DFT results

At the WC level, cubic Sr2ZnReO6 [Fm-3m, #225] shows a DOS near EF (about ±0.2 eV) of 0.424 states/eV per atom, a spin polarization near the Fermi level of 83.46 % and a maximum local spin moment of 0.538 μ_B.
According to GGA-PBE, trigonal TiYAl2O6 [P-3m1, #164] (remark: doubtful: the average over energy may be far from the value at the Fermi level itself, and can even change the other way) has a DOS near EF (about ±0.2 eV) of 0.268 states/eV per atom.
At the GGA-PBE level, orthorhombic Ca3La3Sn2 [Pmmm, #47] shows a DOS near EF (about ±0.2 eV) of 0.998 states/eV per atom.
At the MS2 level, Nb2W5 [C2/m] (-1.5% biaxial strain in the (010) plane) shows a DOS near EF (about ±0.2 eV) of 0.418 states/eV per atom.
At the GGA-PBEsol level, monoclinic Mn2PtCo [C2/m, #12] (7.5 GPa) shows a DOS near EF (about ±0.2 eV) of 1.410 states/eV per atom and a mean Fermi speed of 2.713 10⁵ m/s.
According to r²SCAN, a freestanding sheet of Ta3Se2S4 has a DOS near EF (about ±0.2 eV) of 0.748 states/eV per atom.
At the r²SCAN level, tetragonal Fe4CoNi3 [I4/mmm, #139] shows a DOS near EF (about ±0.2 eV) of 0.705 states/eV per atom, a spin polarization near the Fermi level of -63.71 % and a maximum local spin moment of 2.812 μ_B.
According to DFT-LDA, tetragonal CsO2 has a DOS near EF (about ±0.2 eV) of 2.025 states/eV per atom and a mean Fermi speed of 1.057 10⁵ m/s.
According to GGA-PBEsol, Ba2NbPbO6 [P4/mmm] has a DOS near EF (about ±0.2 eV) of 0.083 states/eV per atom.
According to optB88-vdW, HfGeSi [Fdd2] has a DOS near EF (about ±0.2 eV) of 0.329 states/eV per atom, a G_VRH of 83.81 GPa, a VRH Young's modulus of 202.6 GPa, a Hill-averaged Poisson ratio of 0.208, a polycrystalline longitudinal sound velocity of 5.066 km s⁻¹ and a S-wave velocity of the polycrystalline material of 3.074 km s⁻¹.
According to DFT-LDA, rhombohedral CuAl [R-3m, #166] has a DOS near EF (about ±0.2 eV) of 0.339 states/eV per atom and a mean Fermi speed of 8.989 10⁵ m/s.
At the GGA-PBE level, tetragonal PdF2 [P42/mnm, #136] (constrained to the CoF2 lattice) shows a DOS near EF (about ±0.2 eV) of 0.666 states/eV per atom.
At the GGA-PBEsol level, a freestanding sheet of NbWO4 shows a DOS near EF (about ±0.2 eV) of 0.331 states/eV per atom.
According to GGA-PBEsol, orthorhombic CaZn4Cu [Cmmm, #65] (-0.75% biaxial strain parallel to (001)) has a DOS near EF (about ±0.2 eV) of 0.411 states/eV per atom and an avg. in-plane stress (+ = tension) of -1.168 GPa.
According to rev-vdW-DF2, trigonal MoReS3Se [P3m1, #156] ([1-100] axis strained uniaxially by -3%) has a DOS near EF (about ±0.2 eV) of 0.351 states/eV per atom.
At the GGA-PBEsol level, orthorhombic Sc3RuC4 [Immm, #71] shows a DOS near EF (about ±0.2 eV) of 0.354 states/eV per atom.